Compound; Theory; Remark; Result
2D heterostructure arsenene/WSTe; r²SCAN+rVV10 with HSE06 band edges; -; conduction band lineup (top layer measured from the bottom layer) -0.529 eV
film of In(101) on AlN(11−20) (wurtzite type); r²SCAN+rVV10; -; interfacial spacing d 2.38 Å
tetragonal VNi3(101)/tetragonal Mo3B2(100) stack; r²SCAN+rVV10; -; "work of separation (WoS) 6.15 J m⁻²; closest atomic contact across the interface 2.03 Å; ΔΦ (film relative to the substrate) -0.15 eV"
tetragonal GeO2(110)/rhombohedral MoS2(0001) stack; r²SCAN+rVV10; -; "work of separation (WoS) 0.34 J m⁻²; closest atomic contact across the interface 3.00 Å; potential step due to the interface dipole -0.08 eV"
cubic AlP(110)/tetragonal CuGaSe2(110) heterointerface; HSE06 hybrid DFT; -; valence band lineup (film measured from the substrate) -0.69 eV
Mo5Si3 on InAs(001); r²SCAN with HSE06 band edges; this method failed its lab check; "φBn -0.30 eV; φBp 0.55 eV"
Fm-3m Al(110) on P-4m2 AlInAs2(112) [zincblende (110)]; r²SCAN+rVV10; -; "closest atomic contact across the interface 2.45 Å; potential step due to the interface dipole -0.47 eV"
tetragonal HfO2(101)/tetragonal HgCdTe2(100) [zincblende (110)] heterointerface; r²SCAN+rVV10 with HSE06 band edges; -; "valence band lineup (film measured from the substrate) -3.68 eV; conduction band lineup (film measured from the substrate) 2.19 eV"
β-AlIn0.5Ga0.5O3/β-Al1.5In0.5O3 heterostructure grown on β-Al1.5In0.5O3(001); a dielectric-dependent hybrid + SOC; this method failed a lab check: barrier for holes; valence band lineup (first layer measured from the second layer) 0.309 eV
crystalline Pt3Ni electrode on a-HfSiO4; r2SCAN meta-GGA; "a learned potential made the glass; this method failed its lab check"; EWF 5.515 eV
Pnma MoO3(100) on F-43m CdSe(110); r²SCAN+rVV10; -; "work of separation (WoS) 0.23 J m⁻²; closest atomic contact across the interface 2.77 Å; potential step due to the interface dipole 0.94 eV"
Hg0.3125Cd0.6875S/CdS0.5Se0.5 on InP(001); HSE06 + SOC; -; "conduction band lineup (second layer measured from the first layer) 0.319 eV; valence band lineup (first layer measured from the second layer) -0.139 eV; calculated band gap Eg of the first layer 1.474 eV; calculated band gap Eg of the second layer 1.655 eV"
Ti3Ca electrode on a-Al2O3; r²SCAN with HSE06 band edges; "a learned potential made the glass; doubtful"; φBp 5.033 eV
TiAl(101) on Al2O3(0001) (corundum structure); r²SCAN+rVV10; this method failed a lab check: a work of adhesion's change between two substrates; "interfacial cleavage energy 1.52 J m⁻²; work of adhesion (lesser of the work of separation and twice the metal surface energy) 1.52 J m⁻²; Young–Dupré contact angle 105 °"
rhombohedral AlF3(01-12)/rhombohedral Sb2TeSe2(0001) stack; r²SCAN+rVV10; -; "work of separation (WoS) 0.20 J m⁻²; closest atomic contact across the interface 3.12 Å"
TiRu deposited on c-BN(001); r2SCAN meta-GGA; -; interface energy E_int 4.03 J m⁻²
TiW on amorphous ZrO2; r2SCAN meta-GGA; a learned potential made the glass; "vacuum WF of the gate electrode with the dielectric removed 3.694 eV; unrelaxed work of separation 4.072 J m⁻²"
TiB2 deposited on 3C-SiC(110); r²SCAN with HSE06 band edges; this method failed its lab check; "φBn 0.81 eV; φBp 1.41 eV"
largely disordered La3Ir electrode on a-ZrO2, with 2 O/nm² at the interface; r²SCAN with HSE06 band edges; "a learned potential made the glass; doubtful"; φBp 4.435 eV
tetragonal CdGeAs2(101)/tetragonal CdSnP2(101) heterointerface, coincidence cell 2; r²SCAN+rVV10; not checked against measurements; "valence band lineup (film measured from the substrate) 0.35 eV; conduction band lineup (film measured from the substrate) -0.36 eV"
crystalline Ir3V on amorphous HfSiO4 with 7 O/nm² between them; r²SCAN with HSE06 band edges; "a learned potential made the glass; doubtful"; φBp 2.778 eV
Pcca BiGaO3(010) on P63/mmc K3P(10-10); r²SCAN+rVV10 with HSE06 band edges; -; "valence band lineup (film measured from the substrate) -2.46 eV; conduction band lineup (film measured from the substrate) -0.39 eV"
Fe3Ga deposited on 6H-SiC(0001); r²SCAN with HSE06 band edges; this method failed its lab check; "φBn 1.42 eV; φBp 1.49 eV"
WB2 deposited on AlN(0001); r2SCAN meta-GGA; -; interface energy E_int 1.59 J m⁻²
cubic BaF2(111)/cubic TaN(100) stack; r²SCAN+rVV10; "an idealized interface; this method failed its lab check"; "relaxed-ion interfacial 1/C -3.7 m²/F; added EOT (electronic + ionic response) -1.3 Å"
crystalline Ta3TiN4 on amorphous HfO2 with 7 O/nm² between them; r²SCAN with HSE06 band edges; "a learned potential made the glass; doubtful"; φBp 3.115 eV
Ruddlesden-Popper Ca3Ti2O7(100)/orthorhombic Bi2GeO5(100) stack; r²SCAN+rVV10; -; "work of separation (WoS) 1.63 J m⁻²; closest atomic contact across the interface 2.20 Å; potential step due to the interface dipole -2.68 eV"
tetragonal InGaAs2(112) [zincblende (110)]/rhombohedral Sr2NBr(10-14) heterointerface; r²SCAN+rVV10 with HSE06 band edges; -; "valence band lineup (film measured from the substrate) 0.71 eV; conduction band lineup (film measured from the substrate) -1.61 eV"
hexagonal TaB2(10-11)/tetragonal BaNb4O6(001) stack; r²SCAN+rVV10; -; "work of separation (WoS) 1.50 J m⁻²; closest atomic contact across the interface 2.28 Å; ΔΦ (film relative to the substrate) 1.35 eV"
cubic AlP(110)/tetragonal AlGaAs2(112) [zincblende (110)] stack, coincidence cell 2; r²SCAN+rVV10; -; "interfacial separation energy per unit area 2.04 J m⁻²; minimum atom–atom separation across the interface 2.38 Å; interface dipole barrier 0.00 eV"
a-MgTiO3/GaN interface; r²SCAN with hybrid band edges; "a learned potential made the glass; this method failed a lab check: barrier for electrons"; conduction-edge offset (insulator minus the semiconductor) 0.886 eV
Fm-3m NbN(100) on P4mm BaTiO3(100); r²SCAN+rVV10; this method failed a lab check: work of separation; work of separation (WoS) 1.79 J m⁻²